Within r²SCAN + spin-orbit coupling, monoclinic CsKGeS₃ [C2/m, monoclinic] is found to have a valence-band spin splitting of 0.00 meV, a coefficient α of the SOC-induced valence-band spin splitting of 0.00 eV Å, a spin splitting of the conduction band of 0.00 meV and a CB spin-splitting coefficient α of 0.00 eV Å. Within r²SCAN+rVV10, monoclinic HfTaSe₄ [C2/m, monoclinic] is found to have a second-order elastic constant C46 of -13.5 GPa.